Calculated properties

DFT-PBEsol predicts that substitutional germanium on the tin site in NiAs-type PtSn [#194] (25% Ge-doped) has a density of states within about 0.4 eV of the Fermi energy of 0.389 states/eV per atom.

DFT-PBEsol predicts that the (1 0 0) surface plane of Ca2LaIr [#62] (3.8 Å thin film) has an average nearest-neighbor distance of 2.702 Å, a film thickness measured between the outermost atomic centers of 3.314 Å and a closest atom–atom distance of 2.467 Å.

DFT (r2SCAN) gives Mg14CuAl [#187] a density of states within about 0.4 eV of the Fermi energy of 0.321 states/eV per atom.

EAM (force field) predicts that TaW3Al12 [#71] has an ω_max(Γ) of the simulation cell of 299.8 cm-1 and a ΔH_mix relative to TaAl3 (I4/mmm) and WAl3 (I4/mmm) of 0.020 meV per atom.

r²SCAN+rVV10+SOC predicts that the neutral hydrogen interstitial in La5Pb3S [#193] (36-atom simulation cell, with respect to the elemental phases) (remark: doubtful: it includes the strain energy of another functional's geometry) has an E_form of -0.47 eV.

DFT (LDA) gives Ir2CoPt [P4mm] a density of states within about 0.4 eV of the Fermi energy of 1.230 states/eV per atom, a spin polarisation of the electronic states near the Fermi level of -11.80 % and a largest on-site spin moment of 1.282 μB.

DFT (r2SCAN) predicts that the (0 0 1) surface plane of BaPdZn2 [#63] (15.1 Å thin film) has an E_surf of 0.75 J/m^2.

PET-MAD-S 1.6 (machine-learned potential) gives SrAl2Ge2 [#69] (remark: doubtful: it relaxed to a cell whose proportions differ from the given one's by over 8%) a polycrystalline shear modulus in the Voigt-Reuss-Hill approximation of 19.93 GPa, a polycrystalline Young's modulus (Hill) of 52.99 GPa, a VRH Poisson's ratio of 0.330, a vL (polycrystal) of 4.256 km/s, an aggregate shear-wave velocity VS of 2.146 km/s and a Debye characteristic temperature from elastic data of 255.6 K.

vdW-DF2 gives the (100) surface of Pt5NiGeSi2 [I-4m2] (5.8 Å film) (remark: doubtful: the cell's symmetry or starting geometry may have kept it from a lower structure) a work function of 5.25 eV.

hybrid DFT (HSE06) predicts that Ba2IrNiZn6 [#166] (remark: doubtful: it includes the strain energy of another functional's geometry) has a heat of formation of -0.31 eV/atom.

DFT (r2SCAN) gives the (10-10) surface plane of La4AsTe3 [#166] (5.1 Å thin film) a density of states within about 0.2 eV of the Fermi energy of 0.533 states/eV per atom.

DFT-PBEsol predicts that a neutral zinc vacancy defect (next to 4 Sc, 3 Zn and 4 Zr) in Sc2Zr3Zn2 [#160] (calculated in a cell of 28 atoms) has a density of states within about 0.4 eV of the Fermi energy of 0.844 states/eV per atom.

TPSS predicts that substitutional germanium on the phosphorus site (site 4 of 4) in In3Ga3P4Sb2 [#25] (1 out of 8) has a calculated occupied-unoccupied gap of 0.000 eV.

DFT-PBEsol predicts that the (001) surface of Mg5Pt2 [C2/c] (11.2 Å film) has an E_surf of 1.34 J/m^2.

HSE06+D3(BJ) predicts that an ultrathin sheet of AcFBrI [#160] (N = 3 layers) has a calculated smallest direct gap of 4.410 eV and a hole conductivity effective mass (directional harmonic mean) of 0.706 mₑ.

PBEsol+DMFT gives Rh4InAl3 [#123] a largest screened d-shell local moment in the paramagnetic phase of 0.055 μB, a maximum equal-time d-shell moment of 1.125 μB and a ratio of the quasiparticle effective mass to the band mass of 1.094.